{"formula": "hexagonal gallium nitride", "case": "defect pair of a F interstitial and a F interstitial, Cs geometry, charge q = -2", "xc": "DFT (r2SCAN)", "minimum F-Ga bond distance at the defect in the 72-site cell with one k-point [Å]": 1.918, "bond length r(F–Ga) (2nd shortest at the defect centre, 72-site simulation cell, one k-point) [Å]": 1.925, "total spin moment m_spin [μB]": 0}